Computed values

Compound, Functional, Remark, out-of-plane ε∞ of the film
SiO2 (001) [P41212] on top of ZrN (100) [Fm-3m], r²SCAN+rVV10, this method missed its lab check, 2.25